B2 AuLu, (110) face, 12.3 Å thick film / LDA (VWN) (remark: doubtful: it includes the strain energy of another functional's geometry) / surface energy 1.28 J/m²
AlLiS₂ (No. 160), (11-20) face, 11.3 Å thick film / vdW-DF-cx (remark: doubtful: it includes the strain energy of another functional's geometry) / surface energy 0.53 J/m²
CrO₄Ta (No. 65), (100) face, 6.5 Å thick film / PBE / surface energy 1.27 J/m²
AsNb (No. 109), (110) face, 6.1 Å thick film / PET-MAD-S 1.6+D3(BJ) (machine-learned potential) / surface energy 2.34 J/m²
GeSn (No. 194), (10-10) face, 13.3 Å thick film / PET-MAD-S 1.6 (machine-learned potential) / surface energy 0.43 J/m²
PdGa2Al2Ge (R3m), (11-20) surface, 6.4 Å film / PBE (remark: doubtful: it includes the strain energy of another functional's geometry) / surface energy 0.75 J/m²
pyrite-type CuS₂, (001) face, 11.4 Å thick film / PET-OMAD-S (machine-learned potential) / surface energy 0.27 J/m²
SnP (I4mm), (100) surface, 11.5 Å film / r2SCAN+D3(BJ) (remark: doubtful: it includes the strain energy of another functional's geometry) / surface energy 0.79 J/m²
Co₂Si₂Zr (No. 139), (100) face, 7.4 Å thick film / LDA (remark: doubtful: it includes the strain energy of another functional's geometry) / surface energy 3.04 J/m²
CdGe₂Li₂Si (No. 160), (11-20) face, 8.7 Å thick film / PBEsol+D3(BJ) (remark: doubtful: it includes the strain energy of another functional's geometry) / surface energy 0.81 J/m²
HfTi2C3 (P-3m1), (10-10) surface, 8.2 Å film / MACE-MPA-0 (machine-learned potential) / surface energy 3.70 J/m²
AsPRu₂ (No. 26), (010) face, 13.0 Å thick film / SevenNet-l3i5 (machine-learned potential) / surface energy 1.55 J/m²
Co₂Cu (No. 10), (001) face, 12.3 Å thick film / PBE / surface energy 1.61 J/m²
tetragonal C₂La, (110) face, 5.5 Å thick film / PBE / surface energy 0.63 J/m²
thortveitite-type As₂Cd₂O₇, (110) face, 16.4 Å thick film / PBEsol / surface energy 0.46 J/m²
c-Na₃S₄Sb, (001) face, 10.7 Å thick film / LDA (remark: doubtful: it includes the strain energy of another functional's geometry) / surface energy 0.42 J/m²
AlAsInP (No. 156), (11-20) face, 4.1 Å thick film / PBEsol / surface energy 0.54 J/m²
ZnSn2O5 (Cmcm), (001) surface, 10.3 Å film / MACE-MPA-0+D3(BJ) (machine-learned potential) / surface energy 1.68 J/m²
CdMgTe₂ (No. 160), (11-20) face, 11.6 Å thick film / r2SCAN+rVV10 (remark: doubtful: it includes the strain energy of another functional's geometry) / surface energy 0.41 J/m²
AgTa (No. 129), (001) face, 18.1 Å thick film / r²SCAN / surface energy 4.10 J/m²
AlAs₂Ga (No. 156), (11-20) face, 8.0 Å thick film / PBEsol / surface energy 0.66 J/m²
TaP (P-6m2), (11-20) surface, 11.6 Å film / MACE-MPA-0 (machine-learned potential) / surface energy 2.01 J/m²
CdHgSSe (No. 160), (11-20) face, 8.5 Å thick film / revPBE+D3(BJ) / surface energy 0.46 J/m²
NiRuSi₂ (No. 4), (100) face, 13.7 Å thick film / r²SCAN / surface energy 2.61 J/m²